compound; space group; method; result
O12Rb2TcU3; R-3m, no. 166; r²SCAN; "effective mass of conduction electrons within the a–b plane 12 m_0; me*[001] 47 m_0"
Br4INaSn2; C2/m, no. 12; r2SCAN+rVV10; "me* along b 0.35 m_0; me* at 12° from the ab-plane normal 0.50 m_0; effective electron mass at 12° to the a direction 1.6 m_0"
La2Zr2O5Te2; I4/mmm; r2SCAN+rVV10; effective mass of conduction electrons within the a–b plane 0.56 m_0
C2NaO2; P2_1/c, no. 14; r²SCAN; "electron effective mass me* along the a direction 1.5 m_0; me* along b 4.7 m_0"
ClF; P2_1/c, no. 14; r2SCAN+rVV10; "me* along b 0.60 m_0; me* (⊥ bc) 0.86 m_0; me*[001] 1.9 m_0"
Cl6IRb; C2/c, no. 15; r2SCAN+rVV10; "conduction-band effective mass at 7° from [101] 0.86 m_0; conduction-band effective mass at 7° from [10−1] 5.3 m_0; me* along b 9.4 m_0"
AgCl6InTl; C2, no. 5; r2SCAN+rVV10; "conduction-band effective mass at 15° from [101] 9.0 m_0; me* along b 23 m_0; conduction-band effective mass at 17° from [10−1] 29 m_0"
Br6KNa2Sb; R3, no. 146; r2SCAN+rVV10; "effective mass of conduction electrons within the a–b plane 4.6 m_0; me*[001] 6.4 m_0"
FeInIrO6; P-31c, no. 163; r2SCAN+U; "effective mass of conduction electrons within the a–b plane 0.94 m_0; me*[001] 2.3 m_0"
As2Cd2Mg; P-3m1, no. 164; r²SCAN; "effective mass of conduction electrons within the a–b plane 0.18 m_0; me*[001] 0.16 m_0"
C30H22N4O8; P-1; r2SCAN+rVV10; "electron effective mass at 6° from the normal to the ac plane 12 m_0; electron effective mass at 6° from the c axis 13 m_0"
C19H18OS; P-1; r2SCAN+rVV10; "conduction-band effective mass at 18° from [11−1] 2.2 m_0; conduction-band effective mass at 7° from [111] 6.1 m_0; conduction-band effective mass at 26° from [1−10] 21 m_0"
Cl6InPdRb; P312, no. 149; r2SCAN+rVV10; "effective mass of conduction electrons within the a–b plane 34 m_0; me*[001] 29 m_0"
AsCl2PSr4; P2/m, no. 10; r2SCAN+rVV10; "effective electron mass at 5° to the a direction 0.45 m_0; me* at 5° from the ab-plane normal 0.47 m_0; me* along b 0.48 m_0"
C15H12O2S; P-1, no. 2; r2SCAN+rVV10; "conduction-band effective mass at 21° from [1−10] 3.8 m_0; conduction-band effective mass at 10° from [11−1] 7.5 m_0; conduction-band effective mass at 28° from [111] 14 m_0"
AlCaF6Fr; Imma, no. 74; r²SCAN; "electron effective mass me* along the a direction 0.47 m_0; me* along b 0.48 m_0; me*[001] 0.49 m_0"
O8Se2Zr; Pnma, no. 62; r²SCAN; "me* along b 0.64 m_0; electron effective mass me* along the a direction 0.68 m_0; me*[001] 1.8 m_0"
Cl2FeO2Sn2; C2/m, no. 12; r2SCAN+U+rVV10; "effective electron mass at 12° to the a direction 0.23 m_0; me* along b 0.63 m_0; me* at 12° from the ab-plane normal 1.7 m_0"
AlO4P; P6_222, no. 180; r²SCAN; "effective mass of conduction electrons within the a–b plane 0.55 m_0; me*[001] 0.54 m_0"
S5Sr2TeZn; Cmc2_1, no. 36; r²SCAN; "electron effective mass me* along the a direction 0.16 m_0; me*[001] 0.58 m_0"
PRhSe; Pbca, no. 61; r²SCAN; "electron effective mass me* along the a direction 0.32 m_0; me*[001] 0.40 m_0; me* along b 0.51 m_0"
BaO7U2; I4_1/amd, no. 141; r²SCAN; effective mass of conduction electrons within the a–b plane 10 m_0
K2Li2PaS4; C2/m; r²SCAN; "me* along b 2.5 m_0; electron effective mass at 3° from the c axis 23 m_0"
CoIMgO6; P312, no. 149; r²SCAN; "effective mass of conduction electrons within the a–b plane 1.9 m_0; me*[001] 1.9 m_0"
Ni2O7V2; C2/m, no. 12; r2SCAN+U; "electron effective mass at 28° from the c axis 1.8 m_0; me* at 28° from the (100) plane normal 4.9 m_0; me* along b 8.3 m_0"
B22H2Li2O43Sr8; P-1, no. 2; r²SCAN; "electron effective mass at 7° from the b axis 0.63 m_0; effective electron mass at 7° to the a direction 0.97 m_0; conduction-band effective mass normal to the (001) plane 3.6 m_0"
Cu4LaO8Sr3; Pmc2_1, no. 26; r²SCAN; "me* along b 0.78 m_0; me*[001] 0.80 m_0; electron effective mass me* along the a direction 2.2 m_0"
Rb3Np3ZrSe8; R-3m; r2SCAN+rVV10; "effective mass of conduction electrons within the a–b plane 0.42 m_0; me*[001] 1.6 m_0"
Cl8Fe2In; Cm, no. 8; r2SCAN+U+rVV10; "me*[001] 4.2 m_0; me* along b 39 m_0"
CoCrO8P2; P2_1/m, no. 11; r2SCAN+U; "me* at 12° from the (100) plane normal 8.4 m_0; me* along b 20 m_0; electron effective mass at 12° from the c axis 29 m_0"
K3Dy2TmSe6; C2/m; r2SCAN+rVV10; "electron effective mass me* along the a direction 0.45 m_0; me* along b 0.45 m_0; conduction-band effective mass normal to the (001) plane 0.71 m_0"
Na2CrO4·4H2O; P2_1/c, no. 14; r²SCAN; "effective electron mass at 7° to the a direction 28 m_0; me* at 7° from the ab-plane normal 42 m_0"